First-principles data

crystal, system, functional, remark, result
gas-phase dissociative ionization e⁻ + NiCp(allyl) → Ni(allyl) + Cp⁺ + 2 e⁻, -, r2SCAN-D4//ωB97X-D3(BJ), not checked against measurements, thermochemical threshold Eth(0 K) 12.39 eV
amorphous 4:2:3 indium-gallium-zinc oxide, "O atom (bonded to 3 Ga at 1.84 to 1.94 Å), pristine, quenched model 4", LAK on r2SCAN geometries, such values missed their lab check; a learned potential made the glass, C_Q(¹⁷O) 4.12 MHz
amorphous Al2O3 surface with 7.2 F atoms per nm², "reaction F* + aniline → NHPh* + HF, A = 1.11 nm² per cell", HSE06-D3(BJ)//r2SCAN+rVV10, not checked against measurements; one patch of a glass that a learned potential made; the slab has a lower form, adsorbed-product state energy with respect to the isolated reactants 0.09 eV; ΔEr for non-interacting reactants going to non-interacting products 0.45 eV; ΔE_des (gaseous product) 0.36 eV
"O-covered Mo(110) (0.50 ML, threefold sites, 2×1)", "surface Mo atom (bonded to 2 O and 10 Mo, and to O and C of the adsorbate; 1.1 Å below the adsorbate-free surface's top heavy atom) beside reacted tricarbonyl(2,3-dimethylbutadiene)ruthenium (split into C8H10O2Ru (on Mo and O) and CO (on Mo)), adsorption density 0.89 nm⁻²", PBEsol ΔSCF on r2SCAN+rVV10 geometries, "its lab check passed, but had no case like this; other products may be lower", Fermi-referenced Mo 3d5/2 XPS binding energy calibrated to a single measured peak 228.37 eV; Mo 3d5/2 chemical shift referenced to the substrate's own Mo 3d5/2 line 0.48 eV